Simulation summary

Formula	Symmetry	Case	Functional	Remark	Result
sphalerite (ZnS)	-	Co-on-Zn substitution, 25% Co	r²SCAN	-	total magnetization of the cell 3 μ_B; maximum site-projected spin moment 2.430 μ_B
SrCa2YSe4	P2/m	neutral antisite Ca on the Y sublattice, 32-atom cell	AM05	-	electronic density of states near the Fermi level (within about 0.4 eV) 0.240 states/eV per atom
InGaO3	Cmc2_1	-	DD-r2SCANH	-	median of the energy distribution of optical transitions 11.73 eV
CsK3Hf4Te8	R3m	-	LDA	doubtful: it includes the strain energy of another functional's geometry	energy relative to the composition-weighted average of KHfTe2 and CsHfTe2 in their R3m forms 9.154 meV/atom
ordered In0.5Ga0.5Se	Pmma	-	rVV10	doubtful: the gap is so narrow that the bands may be crossed or inverted	calculated band gap Eg 0.05 eV
2H-TaSe2	P63/mmc	Gd substituting for Ta, 1 in 8	rVV10	-	ΔE_sub -0.73 eV
VMo7	P4/mmm	Cr-on-vanadium substitution, 1 in 4	SevenNet-l3i5 (machine-learned potential)	-	ΔE_sub 0.26 eV
SrCa2Ga2(100) surface	I4/mmm	9.7 Å film	PBEsol	-	electronic density of states near the Fermi level (within about 0.2 eV) 0.896 states/eV per atom
Y8Ag2Ga	C2/m	(100) surface, 8.4 Å film	PBEsol	-	electron work function 3.30 eV
InTaOBr4	P1	neutral Br vacancy defect (site 1 of 2), 28-atom cell, from the pure elements	r2SCAN+rVV10	-	formation energy E_f 2.86 eV
Nb2MnSi2	P4/mbm	Al-on-Si substitution, 1 in 12	PET-OMat-S (machine-learned potential)	not the ground state	ΔE_sub 0.87 eV
Zr2Ni2Si3	P2_1/m	Ti-on-Zr substitution (9-fold site), 1 in 8	r2SCAN+SOC	-	electronic density of states near the Fermi level (within about 0.4 eV) 0.455 states/eV per atom
La3RhIn3Sn2	P31m	neutral Sn vacancy defect, 27-atom cell	PBEsol	-	electronic density of states near the Fermi level (within about 0.4 eV) 0.544 states/eV per atom
Sr3InCrO6	R-3c	Si-on-In substitution, 1 in 4	r²SCAN	not the ground state	length of lattice vector a 9.709 Å; cell length c 11.06 Å; average nearest-neighbor distance at the 6-coordinate dopant site 1.867 Å; atomic volume change ΔΩ/Ω0 -0.522 %
Mn2Rh3Ge	-	(010) film, about 13 Å thick (on the ordered crystal's own axes), with Re for the outermost Mn	PBEsol	doubtful	electronic density of states near the Fermi level (within about 0.2 eV) 0.845 states/eV per atom; spin polarization ratio near the Fermi energy 3.06 %; maximum site-projected spin moment 3.729 μ_B
Au5Ga2Sn2	P-1	-	PBEsol	-	elastic-constant Debye temperature TD 169.6 K